HSE06 run on rhombohedral Zr2SSeTe2 in R3m, #160 (remark: doubtful: it includes the strain energy of another functional's geometry) finished: energy of formation = -1.21 eV per atom